1. bare Mo(110) versus amorphous SiO2 with 4.1 OH per nm², initial uptake of TaCl5 after the inhibitor aniline (100 Pa; a full layer wherever it stays), precursor at 10 Pa: transition-state theory on optB88-vdW//r²SCAN+rVV10 (no better than guessing on published processes) (remark: r2SCAN+rVV10 missed its lab check on sticking probabilities; first steps on ideal surfaces, not a film's selectivity; one patch of a glass that a learned potential made; the slab has a lower form; this approach missed its lab check on selectivity) log10 of the ratio of the uptake rate on Mo(110) to that on SiO2 at 250 °C -5.8, log10 of the ratio of the uptake rate on Mo(110) to that on SiO2 at 400 °C -5.5, log10 of the ratio of the uptake rate on Mo(110) to that on SiO2 at 550 °C -5.1